{"formula": "Hf2Zr2CN3", "sg": "R-3m", "case": "neutral V_Zr, 32-atom supercell, elemental reference states", "xc": "SCAN", "remark": "doubtful: it includes the strain energy of another functional's geometry", "formation energy [eV]": 3.05}
{"formula": "Nb2Si3C5", "sg": "Cm", "case": "neutral V_Si (site 2 of 2), 30-atom supercell, elemental reference states", "xc": "PET-OMat-S (machine-learned potential)", "formation energy [eV]": 2.20}
{"formula": "trigonal Te", "sg": "P3121", "case": "neutral Te vacancy, 27-atom cell, from the pure elements", "xc": "PBEsol", "remark": "doubtful", "formation energy [eV]": 0.71, "lab value": "Te (P3121): vacancy formation energy 0.8 eV (single crystal, approximate, from quenched-in acceptor concentration attributed to vacancies, quenching)"}
{"formula": "AgInSe2", "sg": "P4/nmm", "case": "neutral In_Ag, 32-atom supercell, elemental reference states", "xc": "PBEsol", "remark": "doubtful", "formation energy [eV]": -1.12}